Computed values

Calculations on Mn2FeZn (space group P4/mmm) with r2SCAN yield a formation energy per atom of 0.0 eV per atom.

With r2SCAN, we obtain for Ca2SnSiTe6 (space group Pbam) a formation energy per atom of -0.8 eV per atom.

With r2SCAN, we obtain for GaCr₂Ge (space group P4/mmm, No. 123) a formation energy per atom of 0.0 eV per atom.

With r2SCAN, we obtain for Al2NbO5 (space group Pnnm) a formation energy per atom of -3.0 eV per atom.

Calculations on Cu₂AgAsS₄ (space group I-42m, No. 121) with r2SCAN yield a formation energy per atom of -0.2 eV per atom.

Calculations on CoPtGa2O6 (space group I212121) with r²SCAN+U yield a formation energy per atom of -1.5 eV per atom.

Calculations on TiAlSe₃ (space group Pnma, No. 62) with r²SCAN+rVV10 yield a formation energy per atom of -1.1 eV per atom.

With HSE06, we obtain for λ-MnO₂ a formation energy per atom of -1.6 eV per atom. When MnO2 (Braunstein) is measured, the formation enthalpy is -520 kJ/mol (298 K).